According to PBE+D3(BJ), an iron substitutional on molybdenum (site 2 of 2) in TiMo2NbS8 (P3m1) (1 in every 6 substituted) has a unit-cell parameter a of 3.221 angstrom, a c-axis length of 23.63 angstrom, an average bond length at the dopant site (6 nearest neighbors) of 2.317 angstrom and a lattice volume change on a per-atom basis of -0.720 %.